Calculated properties

[HSE06] rutile TiO2, substitutional iron on the titanium site, charge -2, spin 2, about D2h symmetry, nucleus: Fe with 6 O at 2.04 to 2.10 Å, part of the defect and with the most spin (remark: transition-metal guests' couplings missed their lab check; the orbital term is left out, and may be large): ⁵⁷Fe hyperfine principal value of smallest magnitude = -11.6 MHz, principal component of the ⁵⁷Fe hyperfine tensor (second largest in magnitude) = -25.0 MHz, largest-magnitude principal component of A(⁵⁷Fe) = -29.7 MHz, core-polarization contribution to the ⁵⁷Fe isotropic hyperfine coupling constant = -31.5 MHz